r2SCAN+rVV10 predicts that orthorhombic Sn₃OS₂ (space group Cmcm) has a magnetic moment of 0.00 μB per atom. DD-r2SCANH with spin-orbit coupling predicts that AlTaO4 (space group Cmmm) has a calculated electronic band gap of 4.45 eV. HSE06 gives monoclinic NiCr₂Se₂S₂ (space group C2/m) a site magnetic moment (max.) of 2.93 μB, a spontaneous magnetization of 0.00 T and an energy gain of the FM state over the most stable alternative spin configuration of -29 meV per magnetic atom. HSE06 predicts that orthorhombic TlCu₂TaS₄ (space group Ama2) has a calculated electronic band gap of 2.56 eV.